HSE06 ΔSCF on r2SCAN+rVV10 geometries gives a surface Al atom (bonded to F and 3 N; 1.7 Å below the surface's top heavy atom; one of 3 alike) of AlN(0001) slab with three F adatoms per four first-layer Al atoms (remark: its lab check passed, but had no case like this; the slab has an unscreened polarization field; the slab's own field lowers the top's lines by roughly 0.55 eV against the substrate's) a core-level Al 2p3/2 binding-energy shift (relative to the substrate's own line) of 0.04 eV.
HSE06 ΔSCF on r2SCAN+rVV10 geometries predicts that a surface Al atom (bonded to 3 O, and to Br of the adsorbate; 0.5 Å above the adsorbate-free surface's top heavy atom) beside reacted SiBr4 (split into Br3Si (on Al and O) and Br (on Al)) on bare α-Al2O3(0001) (coverage 0.73 per nm²) (remark: its lab check passed, but had no case like this; other products may be lower) has a core-level Al 2p3/2 binding-energy shift (relative to the substrate's own line) of -0.77 eV.
PBEsol ΔSCF on r2SCAN+rVV10 geometries gives a surface Al atom (bonded to 6 Ni and 2 Al, and to N of the adsorbate; 0.2 Å above the adsorbate-free surface's top heavy atom) beside intact adsorbed tBuNH2 on clean (110) surface of NiAl (adsorbate coverage of 1.08 per nm²) (remark: its lab check passed, but had no case like this) a core-level Al 2p3/2 binding-energy shift (relative to the substrate's own line) of 0.37 eV.
RPBE ΔSCF on r2SCAN+rVV10 geometries gives a surface Al atom (bonded to 6 Ru and 4 Al, and to Cl of the adsorbate; level with the adsorbate-free surface's top heavy atom) beside reacted BCl3 (split into BCl2 (on Ru) and Cl (on Al and Ru)) on clean (110) surface of RuAl (adsorbate coverage of 1.00 per nm²) (remark: its lab check passed, but had no case like this; other products may be lower) a core-level Al 2p3/2 binding-energy shift (relative to the substrate's own line) of 0.91 eV.
HSE06 ΔSCF on r2SCAN+rVV10 geometries predicts that an Al atom (bonded to 2 C and Cl, and to O of the surface) of intact adsorbed AlMe2Cl on silanol-terminated SiO2 (α-cristobalite, (101) face) with 4.9 single ≡Si–OH sites per nm² (adsorbate coverage of 0.61 per nm²) (remark: not checked against measurements) has a core-level Al 2p3/2 binding-energy shift (relative to Al bonded to 2 C and Cl in gaseous AlMe2Cl) of -1.24 eV.